1. titanium nitride (TiN) [Fm-3m], one-dimensional strain normal to (111), laterally clamped: r²SCAN (remark: past the first instability in r2SCAN) min. phonon freq. (12% tensile strain, small-supercell q-points, excl. Γ acoustic modes, imaginary if < 0) -0.77 THz
2. ruthenium silicide (RuSi) [Pm-3m], sheared along [1-10] on (110), cell otherwise free to relax: r²SCAN (remark: past the first instability in r2SCAN) minimum phonon frequency over q-points commensurate with a small supercell at a shear strain of 14% (excluding acoustic modes at Γ, imaginary given as negative) -2.41 THz
3. nickel germanide (NiGe) [Pnma], MnP-type, b < a < c, (010)[100] shear, all other stress components relaxed: r²SCAN minimum phonon frequency over q-points commensurate with a small supercell at a shear strain of 17.5% (excluding acoustic modes at Γ, imaginary given as negative) 2.07 THz